| compound | symmetry | case | method | result |
|---|---|---|---|---|
| ZnIn2SnO6 | R3 | Ag on In's site | r2SCAN, against HSE06's band edges | defect's donor level, below the conduction-band bottom 1.63 eV; defect's acceptor level, above the valence-band top 2.34 eV; defect's deepest level, from the nearer band edge 1.34 eV |
| In₁₈Sc₃₆CN₁₈ | P3m1, trigonal | treated as non-magnetic | r²SCAN | energy of formation -1.22 eV per atom |
| In₂Cd₃Se₆ | R3, rhombohedral | - | r2SCAN+rVV10 | density 5.45 g/cm³; energy above competing phases 21 meV/atom; cohesive energy 3.00 eV/atom |
| Sc₅SbTe₄ | I4/m, tetragonal | - | r²SCAN | volume 25.5 Å³ per atom |
| NbBS | R3̄m, rhombohedral | - | r2SCAN+rVV10 | shear modulus 53 GPa; Young's modulus 130 GPa |
| MoZr₂O₆ | P1̄, triclinic | - | HSE06 | volume 11.2 Å³ per atom |
| IrTiSi | Pnma, orthorhombic | (210)-oriented surface | r²SCAN | work function 4.65 eV |
| GaZnNi | Pnma, orthorhombic | - | r²SCAN | bulk modulus 130 GPa |
| SnCaBa₄Si₈B₄O₂₈ | Fmm2, orthorhombic | - | PBE0 | volume 13.6 Å³ per atom |
| Ru₆CaP₄ | P6̄m2, hexagonal | - | r²SCAN | shear modulus 108 GPa; Young's modulus 282 GPa |
| K2FeC4O4 | Fddd | - | r²SCAN | energy of formation -0.97 eV per atom |
| Ni₂YSi | Pnma, orthorhombic | - | PBEsol | energy of formation -0.77 eV per atom |
| HgIn4As4Se | R3m | interstitial Mg | the study of a defect (r2SCAN+rVV10, against HSE06's band edges) | defect's formation energy in mid-gap, under the growth that favours it 0.75 eV; interstitial's formation energy in mid-gap, from its element -1.59 eV |
| Tl₃Mg₃Sc₂ | Pmmm, orthorhombic | - | r²SCAN | bulk modulus 57 GPa |
| AlGaCo₂ | P4/mmm, tetragonal | - | r²SCAN | energy of formation -0.37 eV per atom |
| ZrAg₂Cs₂Te₄ | C222, orthorhombic | - | HSE06 | calculated least direct gap 2.32 eV |